Crystal & Symmetry & Theory & Result \\
\hline
1T-manganese diselenide & - & r2SCAN & crystallographic density D$_{x}$ 5.32 g/cm^3; signed distance to the hull of all other phases (positive above) -30 meV per atom; E$_{coh}$ 3.44 eV/atom; D(E$_{F}$) 0.25 per eV per atom \\
Ni$_{7}$Mg$_{3}$B$_{2}$ & R-3m, no. 166 & r2SCAN & crystallographic density D$_{x}$ 6.02 g/cm^3; signed distance to the hull of all other phases (positive above) -15 meV per atom; E$_{coh}$ 4.47 eV/atom; D(E$_{F}$) 0.44 per eV per atom \\
InNbO4 & P2/c & r2SCAN+rVV10 & crystallographic density D$_{x}$ 6.27 g/cm^3; signed distance to the hull of all other phases (positive above) -58 meV per atom; E$_{coh}$ 6.03 eV/atom \\
CaC$_{2}$S$_{2}$O$_{6}$F$_{6}$ (Ca(OTf)2) & R-3, no. 148 & r2SCAN+rVV10 & crystallographic density D$_{x}$ 2.28 g/cm^3; signed distance to the hull of all other phases (positive above) 152 meV per atom; E$_{coh}$ 4.59 eV/atom \\
Zr$_{6}$CsO$_{6}$N$_{3}$ & P-31m, no. 162 & r2SCAN & crystallographic density D$_{x}$ 5.06 g/cm^3; signed distance to the hull of all other phases (positive above) 119 meV per atom; E$_{coh}$ 6.86 eV/atom; D(E$_{F}$) 0.27 per eV per atom \\
Mo$_{2}$ScN$_{4}$ & Pnnm, no. 58 & r2SCAN & crystallographic density D$_{x}$ 6.15 g/cm^3; signed distance to the hull of all other phases (positive above) -19 meV per atom; E$_{coh}$ 5.94 eV/atom; D(E$_{F}$) 0.28 per eV per atom \\
Ta$_{3}$Ge$_{2}$C$_{2}$ & P6$_{3}$/mmc, no. 194 & r2SCAN & crystallographic density D$_{x}$ 11.97 g/cm^3; E$_{coh}$ 7.10 eV/atom; D(E$_{F}$) 0.374 per eV per atom \\
SnGaRuLi & F-43m, no. 216 & r2SCAN+rVV10 & crystallographic density D$_{x}$ 8.08 g/cm^3; signed distance to the hull of all other phases (positive above) 135 meV per atom; E$_{coh}$ 3.94 eV/atom; D(E$_{F}$) 0.57 per eV per atom \\